Simulation summary

- Zn2TaN3 (zinc tantalum nitride) (Cmc2_1, orthorhombic): r2SCAN εs 12.1
- HfTiO4 (hafnium titanium oxide) (P2/c, monoclinic): PBEsol mean atomic volume 12.6 Å³/atom